DFT results

Calculations on the Ti_Al defect (site 3 of 3) in AlGaN2 (space group P3m1) (16.7% Ti-doped) with r2SCAN+rVV10 (remark: doubtful: the moment doesn't fit the electron count, so bands are partly filled on this k-mesh) yield a M_tot per cell of 0.654 μ_B and a highest spin moment of any atom of 0.456 μ_B.
With DFT (r2SCAN), we obtain for the (010) facet of WMoGeSi3 (space group Amm2) (4.6-Å-thick slab) an average nearest-neighbor distance of 2.523 angstrom, a film thickness measured between the outermost atomic centers of 3.024 angstrom and a smallest interatomic separation of 2.468 angstrom.
With DFT (r2SCAN), we obtain for the (010) facet of fergusonite yttrium niobate (space group C2/c) (5.5-Å-thick slab) a CBM depth below vacuum of 2.84 eV.
With DFT-LDA, we obtain for Se substituting for As (3-fold site) in AlB3P2As2 (space group R3m) (1 in 8) a calculated ε(lowest unoccupied) − ε(highest occupied) of 0.000 eV.
Calculations on Sn2GeSi (space group Cm) with DFT-LDA yield an electronic DOS in a window of about ±0.2 eV centered on the Fermi energy of 0.399 states/eV per atom.
With MS2, we obtain for the (11-20) facet of Sn2SSe (space group R-3m) (8.3-Å-thick slab) (remark: doubtful: it includes the strain energy of another functional's geometry) a specific surface energy of 0.20 J/m^2.
With DFT (PBE), we obtain for the (010) facet of Fe5Co (space group Cmmm) (6.0-Å-thick slab) an electronic DOS in a window of about ±0.2 eV centered on the Fermi energy of 0.987 states/eV per atom, a spin polarisation of the electronic states near the Fermi level of -50.60 % and a highest spin moment of any atom of 2.724 μ_B.
With HSEsol, we obtain for Co substituting for Al in CsAlH4 (space group Pnma) (1 in 4) a calculated largest eigenvalue gap in the neighborhood of the Fermi level of 4.266 eV and a calculated ε(lowest unoccupied) − ε(highest occupied) of 4.266 eV.
Calculations on Sc2InAl2N5 (space group C2/m) with DFT (PBEsol) yield a cell volume per atom of 10.3 Å³/atom.
Calculations on the (001) surface of MnGe (space group P213) (9.4 Å film) with DFT (PBE) (remark: doubtful: it includes the strain energy of another functional's geometry) yield a specific surface energy of 1.38 J/m^2.
With EAM (force field), we obtain for the (110) facet of L10 NiCu (10.5-Å-thick slab) a specific surface energy of 2.67 J/m^2.
Calculations on the Vac_Se^× defect (site 4 of 6) in CdHgSe2 (space group P1) (24-atom supercell, referenced to the pure elements) with r2SCAN+D4 (remark: doubtful: it includes the strain energy of another functional's geometry) yield a defect formation energy of 1.65 eV.